| compound | space group | case | functional | remark | result |
|---|---|---|---|---|---|
| ordered Ga0.5Al0.5Sb | P-4m2, #115 | substitutional sodium on the gallium site (NaGa), ordered phase of the alloy | r²SCAN+rVV10 with HSE06 band edges | a further charge may be stable | most positive stable charge state 0.00 e; lowest value of q among the stable charge states -2 e |
| indium monoantimonide | - | substitutional cadmium on the indium site (CdIn) | HSE06 | this method missed its lab check | most positive stable charge state 0.00 e; lowest value of q among the stable charge states -1 e |
| gallium monophosphide | - | substitutional gold on the gallium site (AuGa) | HSE06 | a further charge may be stable | most positive stable charge state 0.00 e; lowest value of q among the stable charge states -2 e |
| arsenic(III) selenide | C2/m, #12 | substitutional palladium on the arsenic site (PdAs), 4i Wyckoff site, 3 Se neighbours, mean distance 2.47 Å | r²SCAN+rVV10 with HSE06 band edges | a charge may not be stable; a further charge may be stable; this method missed its lab check | most positive stable charge state 1 e |
| ordered Hf0.5Zr0.5O2 | P-1, #2 | substitutional gadolinium on the hafnium site (GdHf), ordered phase of the alloy | HSE06 | not checked against measurements | most positive stable charge state 1 e; lowest value of q among the stable charge states -1 e |
| HfSiO4 | I41/amd | interstitial Ar | r²SCAN with HSE06 band edges | the carriers may be the host's own; a lower state may be missing; the guest may have taken a host atom's site | most positive stable charge state 2 e |
| ordered AlSb0.75As0.25 | P-43m, #215 | substitutional tin on the arsenic site (SnAs), ordered phase of the alloy | DD-RSH-CAM | this method missed its lab check | most positive stable charge state 0.00 e; lowest value of q among the stable charge states -1 e |
| ordered Mg0.25Zn0.75Se | P-43m, #215 | substitutional tungsten on the magnesium site (WMg), ordered phase of the alloy | r²SCAN with HSE06 band edges | a charge may not be stable | most positive stable charge state 3 e |